Computed values

ordered MgS0.25Te0.75 (space group P-4m2, no. 115), (001) plane strained biaxially by +0.75% | PBE (remark: without LO-TO splitting) | highest zone-center phonon: 301 cm⁻¹
ScBa2Ag3O7 (space group Pmmm), at 8 GPa | PET-OMat-S (machine-learned potential) | volume: 14.4 Å³ per atom